L12 Pt3Y (Pm-3m); r2SCAN meta-GGA; density of states within about 0.2 eV of the Fermi level: 0.638 states/eV per atom; mean Fermi velocity: 4.334 10⁵ m/s; Drude plasma energy (mean over directions): 5.006 eV; resistivity times mean free path, ρλ (mean over directions): 10.96 10⁻¹⁶ Ω m²
PbSe2 (P42/mnm); r2SCAN meta-GGA; density of states within about 0.2 eV of the Fermi level: 0.542 states/eV per atom